Task: estimate the optB88-vdW result for RuCoIrNiSi8 (P2/m) (remark: doubtful: it includes the strain energy of another functional's geometry).
Answer: ΔH_mix relative to RuCo2NiSi8 (Cmmm) and RuIr2NiSi8 (Cmmm) 8.781 meV atom⁻¹